Calculated properties

When CaMnIrP₂ (space group #119) is calculated with PBEsol, the V/N is 15.1 A^3/atom.